DFT results

SiOCN (amorphous, 11 at% H, model formula Si40O40N18C10H14), reaction Si-O + H2S → Si-SH + H-O of one molecule with one Si-O bond, for one 1.63 Å Si–O bond chosen for its low-energy transition state, attacked Si coordinated by 4 O, leaving O by 2 Si, Si–O–Si angle 156° | r2SCAN+rVV10 (remark: not checked against measurements; the glass is a bond-switching model) | E(pre-reaction complex) − E(empty glass) − E(free molecule): -0.56 eV
amorphous InGaZnO4 slab bearing 6.9 OH per square nanometer of surface, band of the bend of OH bonded to Ga and In (the highest in wavenumber of 3 such; one mode per cell) at the reacting site after the step O-H* + O-SiH2(NEt2)* → (O)2SiH2* + HNEt2 (earlier: SiH2(NEt2)2 binds at O-H and loses NEt2 as HNEt2), in-plane cell area of 1.2 nm² | PBEsol (remark: not checked against measurements; one small patch, and a learned potential made the glass; the product may have lower forms; rough, from few k-points) | in-plane infrared intensity I_x + I_y per cell: 120 km/mol